crystal, symmetry, functional, mean atomic volume [Å^3/atom]
CrAu7Bi, "Pm, no. 6", r²SCAN, 19.1
TaSiO4, "P321, no. 150", r²SCAN, 14.0
Cu3Ni2W2S11, "P3, no. 143", r2SCAN+rVV10, 17.8
Cu2PtRuO5, "P2/m, no. 10", r²SCAN, 11.3